Simulation summary

amorphous TiO₂ with 4.1 OH/nm², reaction [C4H10O3P]H* + Hf(NMe2)4 → [C4H10O3P]Hf(NMe2)3* + HNMe2 (Hf(NMe2)4 = tetrakis(dimethylamido)hafnium) at a full inhibitor layer of butylphosphonic acid (bound by BuPO3H2 + OH* → PC4H10O3* + H2O; 3.4 per nm²), less one molecule per cell,, 1.46 nm² supercell, gas pressure 10 Pa by transition-state theory on optB88-vdW//r²SCAN+rVV10 (remark: not checked against measurements; an upper limit; one patch of a glass that a learned potential made; the reference layer relaxed to a lower form; with estimated vibrations) -> E_a,des of the gaseous product at 250 °C (Arrhenius) 0.71 eV, log10(k_des/s⁻¹) of the gaseous product at 250 °C 10.7, lg of the reactive collision probability at the surface at 250 °C 0.0
amorphous Ta₂O₅ with 4.7 OH/nm², reaction O-H* + Ru(EtCp)2 → O-Ru(EtCp)* + EtCpH (Ru(EtCp)2 = bis(ethylcyclopentadienyl)ruthenium) at a full inhibitor layer of acetic acid (bound by AcOH + OH* → C2H3O2* + H2O; 3.9 per nm²), less one molecule per cell,, 1.27 nm² supercell, gas pressure 10 Pa by transition-state theory on HSE06-D3(BJ)//r²SCAN+rVV10 (remark: not checked against measurements; one patch of a glass that a learned potential made; other bonds change too; the slab has a lower form; with estimated vibrations) -> E_a,des of the gaseous product at 250 °C (Arrhenius) 1.10 eV, log10(k_des/s⁻¹) of the gaseous product at 250 °C 9.0